First-principles data

| Compound | Space group | Method | Bulk modulus [GPa] |
|---|---|---|---|
| Lu3Pt2Ga9 | Imm2, No. 44 | DFT (r2SCAN) | 96 |